K2HfCl4Br2 (space group I4/m, #87) by PET-OMAD-S (machine-learned potential) -> C44 4.74 GPa, VRH Poisson's ratio 0.302, longitudinal sound speed in the polycrystalline material 2.221 km/s, transverse sound velocity vt of the polycrystalline aggregate 1.182 km/s, Debye characteristic temperature from elastic data 127.8 K
stannite-type Ag2ZnGeS4 by PET-MAD-S 1.6 (machine-learned potential) -> C44 24.58 GPa, maximum zone-centre vibrational frequency of the computational cell 358.6 cm⁻¹, VRH Poisson's ratio 0.353, longitudinal sound speed in the polycrystalline material 4.306 km/s, transverse sound velocity vt of the polycrystalline aggregate 2.051 km/s, Debye characteristic temperature from elastic data 247.2 K
Nb3FeRh2 (space group P4/mmm, #123) by r2SCAN (remark: doubtful) -> C44 58.56 GPa, VRH Poisson's ratio 0.383, longitudinal sound speed in the polycrystalline material 5.369 km/s, transverse sound velocity vt of the polycrystalline aggregate 2.341 km/s, Debye characteristic temperature from elastic data 316.7 K
RuRhAl2 (space group P4/mmm, #123) by PET-OMAD-S (machine-learned potential) -> C44 119.4 GPa, VRH Poisson's ratio 0.263, longitudinal sound speed in the polycrystalline material 6.513 km/s, transverse sound velocity vt of the polycrystalline aggregate 3.694 km/s, Debye characteristic temperature from elastic data 519.0 K
Li2InAsS4 (space group I-42m, #121) by PET-MAD-S 1.6 (machine-learned potential) -> C44 12.15 GPa, VRH Poisson's ratio 0.308, longitudinal sound speed in the polycrystalline material 3.937 km/s, transverse sound velocity vt of the polycrystalline aggregate 2.076 km/s, Debye characteristic temperature from elastic data 246.6 K
BaPtCuZn (space group R3m, #160) by SevenNet-l3i5 (machine-learned potential) -> C44 6.03 GPa, VRH Poisson's ratio 0.363, longitudinal sound speed in the polycrystalline material 3.158 km/s, transverse sound velocity vt of the polycrystalline aggregate 1.464 km/s, Debye characteristic temperature from elastic data 169.8 K
Sc2CdO4 (space group R3m, #160) by MACE-MPA-0 (machine-learned potential) -> C44 28.43 GPa, VRH Poisson's ratio 0.372, longitudinal sound speed in the polycrystalline material 6.315 km/s, transverse sound velocity vt of the polycrystalline aggregate 2.852 km/s, Debye characteristic temperature from elastic data 400.4 K
AlPS4 (space group I-4) by PET-OMAD-S (machine-learned potential) -> C44 26.06 GPa, VRH Poisson's ratio 0.231, longitudinal sound speed in the polycrystalline material 4.373 km/s, transverse sound velocity vt of the polycrystalline aggregate 2.585 km/s, Debye characteristic temperature from elastic data 304.3 K